According to DFT-HSE06, Al$_{2}$LuO$_{6}$Y (Pmma) (Pmma ordering, 33% unlike pairs) has a calculated E<sub>gap</sub> of 6.18 eV.

At the optB88-vdW level, ordered Mg<sub>0.5</sub>Zn<sub>0.5</sub>O (P3m1) (ε<sub>biax</sub> = +0.5% in the (0001) plane) (remark: without LO-TO splitting) shows a top zone-centre optical mode of 532 cm^-1.

At the r2SCAN+rVV10 level, Pt$_{2}$Ru$_{2}$GeSi (R3m, #160) shows a ΔE<sub>f</sub> of -0.34 eV atom⁻¹.

According to DFT-HSE06, SrPbTi<sub>2</sub>O<sub>6</sub> (P4mm) (ordered P4mm structure with 67% unlike-atom pairs) has a calculated E<sub>gap</sub> of 2.73 eV. Experiment gives Pb0.5Sr0.5TiO3 (alloy) an optical gap of 3.55 eV (film).